CsK2I2Br (Cmmm) | MS-PBEl (remark: doubtful: it includes the strain energy of another functional's geometry) | energy of mixing ΔE_mix (reference states: CsK2Br3 and CsK2I3, both in space group I4/mmm) 15.42 meV per atom